ScSe (P63/mmc)
functional: r2SCAN meta-GGA
Bader volume averaged over Sc sites: 11.5 Å^3
Bader volume averaged over Se sites: 29.2 Å^3